DFT results

Crystal  Symmetry  System  Functional  Remark  Result
rhombohedral SrNi₁₂B₆  R3̄m  Au at the Ni position (3-fold site), dopant: Au, 8.33%  optB88-vdW  -  DOS near EF (about ±0.4 eV) 0.483 states/eV per atom
trigonal TaNbN  P3̄m1  -  r²SCAN  -  DOS near EF (about ±0.4 eV) 0.431 states/eV per atom
rhombohedral BaPdZnAl  R3m  neutral Zn antisite on the Al site, supercell size: 32 atoms  r²SCAN+SOC  -  DOS near EF (about ±0.4 eV) 0.650 states/eV per atom
cubic Sc₂PdCu  Fm3̄m  neutral O at an interstitial site, supercell size: 32 atoms  GGA-PBEsol  -  DOS near EF (about ±0.4 eV) 0.716 states/eV per atom
Mo2VReTe8  Pmm2  -  MS-PBEl  -  DOS near EF (about ±0.4 eV) 0.372 states/eV per atom; near-EF spin polarization -11.78 %; largest single-site spin moment (m_max) 1.098 μ_B
Ba2SrAg2  P4/mbm  -  r²SCAN+SOC  -  DOS near EF (about ±0.4 eV) 0.762 states/eV per atom
cubic WAl₁₂  Im3̄  vanadium at the W position, 1 of 4 replaced  BEEF-vdW  doubtful  DOS near EF (about ±0.4 eV) 0.380 states/eV per atom
monoclinic Y₄GaTeSe₂  P2/m  neutral Ga antisite on the Te site, supercell size: 32 atoms  GGA-PBEsol  -  DOS near EF (about ±0.4 eV) 0.407 states/eV per atom
cubic TiCu₂Al  Fm3̄m  Si at the Al position, 1 of 8 replaced  mBEEF  -  DOS near EF (about ±0.4 eV) 0.423 states/eV per atom
rhombohedral SrMg₂Ag₉  R3̄m  neutral vacancy on the Sr sublattice, supercell size: 48 atoms  optPBE-vdW  -  DOS near EF (about ±0.4 eV) 0.315 states/eV per atom
orthorhombic Pd₅CuSn₂  Pbam  neutral vacancy on the Pd sublattice (site 3 of 3), supercell size: 32 atoms  r²SCAN  -  DOS near EF (about ±0.4 eV) 0.363 states/eV per atom
orthorhombic ordered Si₀.₅Sn₀.₅  Fmmm  neutral Li at an interstitial site, supercell size: 48 atoms  r²SCAN  -  DOS near EF (about ±0.4 eV) 0.169 states/eV per atom
triclinic Ba₂AgCu  P1̄  -  WC  -  DOS near EF (about ±0.4 eV) 0.669 states/eV per atom
tetragonal YSc₂Al  P4mm  -  r²SCAN+rVV10  -  DOS near EF (about ±0.4 eV) 1.110 states/eV per atom
tetragonal CaPt₂AlGe  P4/nmm  Pb at the Al position, dopant: Pb, 25%  rev-vdW-DF2  -  DOS near EF (about ±0.4 eV) 0.530 states/eV per atom
tetragonal Zr₆Sn₂O  P4/mnc  neutral vacancy on the Sn sublattice, supercell size: 36 atoms  r²SCAN+SOC  -  DOS near EF (about ±0.4 eV) 0.754 states/eV per atom
cubic PdNiSb  F4̄3m  -  GGA-PBEsol  -  DOS near EF (about ±0.4 eV) 0.656 states/eV per atom
trigonal Nb₂MoAl₃N₆  P3m1  neutral vacancy on the N sublattice (next to 1 Mo and 3 Nb), supercell size: 48 atoms  OFR2  doubtful: the cells may differ in a second way, such as a distortion that only some of them made, so their differences needn't come from the stated change  DOS near EF (about ±0.4 eV) 0.328 states/eV per atom
Co3IrAl4  Pmmm  -  GGA-PBEsol  -  DOS near EF (about ±0.4 eV) 0.441 states/eV per atom; Voigt–Reuss–Hill shear modulus 120.9 GPa; Young's modulus E in the Hill approximation 303.4 GPa; Hill-averaged Poisson ratio 0.255; polycrystalline longitudinal elastic wave velocity vl 6.636 km/s; polycrystalline transverse sound velocity 3.808 km/s
tetragonal La₂SbTe₃  P4/nmm  P at the Te position (site 1 of 3), dopant: P, 16.7%  r²SCAN+D4  -  DOS near EF (about ±0.4 eV) 0.200 states/eV per atom
rhombohedral NiTeS₂  R3̄m  neutral vacancy on the Te sublattice, supercell size: 28 atoms  GGA-PBEsol  -  DOS near EF (about ±0.4 eV) 0.588 states/eV per atom
tetragonal RuIr₃  P4/mmm  neutral vacancy on the Ru sublattice, supercell size: 32 atoms  r²SCAN  -  DOS near EF (about ±0.4 eV) 0.929 states/eV per atom
CuO  P42/mmc  -  r²SCAN+rVV10  -  DOS near EF (about ±0.4 eV) 0.567 states/eV per atom
orthorhombic Zr₂V₂CuAg₃Ga₈  Fmm2  -  r²SCAN  doubtful: the cells may be in different spin or electronic states, so their differences needn't come from the stated change  DOS near EF (about ±0.4 eV) 0.551 states/eV per atom; E_mix (ref. ZrVCu₂Ga₄ and ZrVAg₂Ga₄, both P4mm) 15.24 meV atom⁻¹